According to LDA, a neutral Ti monovacancy (next to 12 Ti) in Ti4Zn (#139) (25-atom cell, Ti-rich) (remark: doubtful: it includes the strain energy of another functional's geometry) has an E_f of 2.4 eV. At the r2SCAN level, a neutral Te monovacancy (site 2 of 2) in In4BiTe3 (#139) (32-atom cell, from the pure elements) shows an E_f of 1.7 eV.